1. C1 Mn2 Si2 Ti2 (I4/mmm), lattice fixed to that of Mn2Zr2CSi2: PET-OMat-S (machine-learned potential) bulk elastic modulus 93 GPa
2. Ca4AgPd3Zn2 (C2): PET-OMat-S (machine-learned potential) bulk elastic modulus 54 GPa